DFT results

crystal  symmetry  case  functional  remark  LTC at 300 K with the defect modelled as massless and altering only the interatomic force constants [W m-1 K-1]
3C-SiC  F-43m  interstitial As, charge +5, no free-carrier scattering, 1e20 defects/cm³  r2SCAN + T-matrix and Boltzmann transport  this method missed its lab check on dopants that give free carriers; the defect's scattering is probably a little low; may not be converged in the phonon mesh  266